| Formula | Space group | System | Functional | Remark | Result |
|---|---|---|---|---|---|
| MgAlCrO4 | #74 | temperature: 300, mass of: Mg, mass: 58.9 | Boltzmann equation in r²SCAN, with Mg's mass set to 58.9 | without scattering by spins | b-axis lattice thermal conductivity at 300 K (BTE, r2SCAN) with the atomic mass of one element changed 39.65 W/(m K); r²SCAN Boltzmann transport lattice thermal conductivity κ_lat along c at 300 K with an artificial mass for one element 39.31 W/(m K) |
| Bi2As2Se3 | #166 | start: HSE06 | G0W0 from HSE06 with spin-orbit coupling | - | G0W0 class margin 0.87 eV; E_inv (G0W0, negative for inverted bands) -1.22 eV |